DFT results

At the r²SCAN level, AuYZn [P$\bar{6}$2m] shows a 4d-projected electron count per Y site in the occupied bands of 2.4, an occupied Y 4d band center relative to the Fermi level of -2.45 eV, a 5d-projected electron count per Au site in the occupied bands of 9.6, an occupied Au 5d band center relative to the Fermi level of -5.24 eV, a 3d-projected electron count per Zn site in the occupied bands of 10 and an occupied Zn 3d band center relative to the Fermi level of -7.33 eV.

At the r²SCAN level, F$_7$K$_2$Te [C2/c] shows a 3p-projected electron count per K site in the occupied bands of 6.0, a barycentre of the filled part of the K 3p band referenced to the valence band edge E$_v$ of -11.87 eV, a 5s-projected electron count per Te site in the occupied bands of 1.3, a barycentre of the filled part of the Te 5s band referenced to the valence band edge E$_v$ of -9.34 eV, a 5p-projected electron count per Te site in the occupied bands of 1.2 and a barycentre of the filled part of the Te 5p band referenced to the valence band edge E$_v$ of -6.88 eV.

At the r2SCAN+rVV10 level, Rb(NH3)2I [C2/c] shows a 4p-projected electron count per Rb site in the occupied bands of 6.0, a barycentre of the filled part of the Rb 4p band referenced to the valence band edge E$_v$ of -9.43 eV, a 2p-projected electron count per N site in the occupied bands of 4.4, a barycentre of the filled part of the N 2p band referenced to the valence band edge E$_v$ of -4.49 eV, a 1s-projected electron count per H site in the occupied bands of 0.5 and a barycentre of the filled part of the H 1s band referenced to the valence band edge E$_v$ of -6.27 eV.

According to r²SCAN, Ga$_3$Pd$_2$ [P$\bar{3}$m1] has a 4d-projected electron count per Pd site in the occupied bands of 9.2, an occupied Pd 4d band center relative to the Fermi level of -3.91 eV, a 4s-projected electron count per Ga site in the occupied bands of 1.1, an occupied Ga 4s band center relative to the Fermi level of -6.92 eV, a 4p-projected electron count per Ga site in the occupied bands of 2.0 and an occupied Ga 4p band center relative to the Fermi level of -3.87 eV.